[r²SCAN, harmonic] TaZn5 (space group Cmmm), element: Zn: root-mean-square displacement of Zn along one axis at 298 K by r2SCAN = 0.09 Å
[r²SCAN, harmonic] ZnTi3N2 (space group P6_3/mmc): root-mean-square displacement of Zn along one axis at 298 K by r2SCAN = 0.107 Å